compound & theory & remark & result \\
\hline
trigonal La2O3(0001)/palmierite-type Ba3V2O8(0001) interface & r²SCAN+rVV10 & - & work of separation (WoS) 0.783 J/m2; shortest interatomic distance across the interface 2.45 Å; interface dipole potential 1.94 eV \\
bcc V(110)/rhombohedral Bi(0001) interface, fit 2 & r²SCAN+rVV10 & - & work of separation (WoS) 1.55 J/m2; shortest interatomic distance across the interface 2.70 Å; ΔΦ (film relative to the substrate) 0.713 eV \\
P-3m1 CaZn2P2(10-11) on Pm-3m PbTiO3(100) & r²SCAN+rVV10 & - & work of separation (WoS) 1.20 J/m2; shortest interatomic distance across the interface 2.26 Å; interface dipole potential 0.229 eV \\
hexagonal PdTe(0001)/tetragonal ZrO2(101) interface & r²SCAN+rVV10 & this method failed a lab check: work of separation & work of separation (WoS) 0.295 J/m2 \\
Ti(0001) on an A-type sesquioxide-structured La2O3(0001) substrate & r²SCAN+rVV10 & this method failed a lab check: a work of adhesion's change between two substrates & interfacial cleavage energy 2.14 J/m2; metal–substrate work of adhesion W_a (not exceeding 2σ_metal) 2.14 J/m2; wetting angle 96.4 degrees \\
fcc Al(100)/cubic Mg3NF3(100) interface & r²SCAN+rVV10 & this method failed a lab check: work of separation & work of separation (WoS) 0.909 J/m2 \\
fcc Pt(110)/orthorhombic La4O4Se3(100) interface & r²SCAN+rVV10 & this method failed a lab check: work of separation & work of separation (WoS) 1.39 J/m2 \\
tetragonal PbClF(001)/hexagonal MoSe2(0001) interface & r²SCAN+rVV10 & - & work of separation (WoS) 0.257 J/m2; shortest interatomic distance across the interface 3.53 Å; interface dipole potential 0.0607 eV \\